Calculated properties

indium gallium zinc oxide (InGaZnO4) (P2/m, no. 10), substitutional Os on the Ga site, Ga and Zn ordered in rows, charge +2, spin 1/2, about Cs symmetry, nucleus: In with 6 O at 2.13 to 2.26 Å, 3.68 Å from the atom with the most spin, mean of 2 alike / DD-PBE0 on HSE06 geometries (remark: the sign means little, as η is near 1) / ¹¹⁵In nuclear quadrupole coupling constant 157 MHz
inward diffusion of H at the ferromagnetic Co(0001) surface, H coverage 2.1 atoms/nm², from the most stable subsurface site up to 2.15 Å deep to the most stable site at 2.15–4.3 Å depth, tunneling neglected / r2SCAN+rVV10 + harmonic transition-state theory on rescaled rev-vdW-DF2 geometries and vibrations / log10 k (k in s⁻¹) at 200 °C 6.8 / log10 k (k in s⁻¹) at 300 °C 7.9 / log10 k (k in s⁻¹) at 400 °C 8.7
initially bare Al(111), after adsorbing 14.5 S per nm², reaction H2S(g) → S(surface) + H2(g), 0.83 nm² cell / rev-vdW-DF2//r2SCAN+rVV10 (remark: r2SCAN+rVV10 missed its lab check; a rebuilt layer, which a real surface needn't reach) / mean energy of reaction for building up this coverage from zero -1.82 eV
a-In–Ga–Zn–O with cation ratio In:Ga:Zn = 2:2:1, Ga atom (bonded to 4 O at 1.82 to 1.89 Å), defect-free quenched configuration #6 / r2SCAN with semicore states (remark: such values missed their lab check; a learned potential made the glass) / C_Q(⁷¹Ga) 14.0 MHz
MoOCl3 (P2_1/c, no. 14) / RPBE//rev-vdW-DF2 (remark: has imaginary modes; open d shells are described poorly without a U; only collinear orders in a small cell were searched) / total magnetization per formula unit 0.00 μB / maximum magnetic moment on an individual atom 0.80 μB
H/Si(100)-(2×1) (1 H per dimer atom) + HCl (2.5 nm⁻²), recoil ejection of Cl from the surface, outermost Cl atom with 1 Cl-Si bond to the surface, recoil along the outward surface normal, 1.18 nm² cell, 0 K / r2SCAN molecular dynamics (remark: not checked against measurements) / estimated outward kinetic energy Ek retained by Cl2(SiH) after ejection by a recoil of 4.792 eV 0.05 eV / estimated outward kinetic energy Ek retained by Cl2(SiH) after ejection by a recoil of 5.333 eV 0.25 eV / estimated outward kinetic energy Ek retained by Cl2(SiH) after ejection by a recoil of 5.936 eV 0.39 eV / estimated outward kinetic energy Ek retained by Cl2(SiH) after ejection by a recoil of 6.262 eV 0.43 eV / estimated outward kinetic energy Ek retained by Cl2(SiH) after ejection by a recoil of 6.606 eV 0.18 eV
zinc oxide (ZnO), vacant O site paired with substitutional Sn on the Zn site, charge +2, atom: Sn with 3 O at 2.06 to 2.07 Å, part of the defect / PBEsol ΔSCF on r2SCAN geometries (remark: such values missed their lab check, which had only other elements) / Sn 3d XPS chemical shift vs. Sn on the Zn site (q = +2) -0.76 eV
amorphous In-Ga-Zn oxide (In:Ga:Zn = 1:1:4), Ga atom (bonded to 4 O; 2.85 Å from the defect) at interstitial H (charge -1; as a hydroxyl; nearest metals Zn at 2.4 Å, Zn at 2.5 Å, Ga at 2.5 Å, Ga at 2.8 Å and In at 3.2 Å) / HSE06 on r2SCAN geometries (remark: such values missed their lab check; a learned potential made the glass; it may ionize in a larger cell; metals trap two of the electrons, and in HSE06 such forms are almost never as stable as charge +1; includes a lasting rearrangement of the glass) / C_Q(⁷¹Ga) -13.2 MHz